DFT results

Within optB88-vdW//r²SCAN+rVV10, the reaction [C5H13O2Si]* + Mo(cht)(CO)3 → [C5H13O2Si]Mo(cht)(CO)2* + CO (Mo(cht)(CO)3 = tricarbonyl(cycloheptatriene)molybdenum) at a full inhibitor layer of trimethoxy(propyl)silane (bound by Si(nPr)(OMe)3 + H* → SiC5H13O2* + CH4O; 2.8 per nm²), less one molecule per cell, on non-crystalline SiO<sub>2</sub> with 4.1 surface OH groups per square nanometer (A = 1.45 nm² per cell) (remark: not checked against measurements; from a constrained structure, not a true saddle; one patch of a glass that a learned potential made; the constraint may raise the top; the slab has a lower form) is found to have a transition-state energy (relative to the separated reactants) of 0.96 eV and an activation barrier (from the adsorbed state) of 2.20 eV.